Simulation summary

[HSE06] an O vacancy with added 2 H near the interface of amorphous HfO2 on amorphous In2O3, 1.3 Å into the amorphous In2O3 from interface 1 (remark: one site in one model; one charge is only metastable; the glass itself may hold the carrier; the passivant doesn't stay bonded at the defect; a nearby site is lower; a lower state of another sort isn't counted; this method missed its lab check): E(+4/+2) − EV, with EV of amorphous In2O3 = 2.53 eV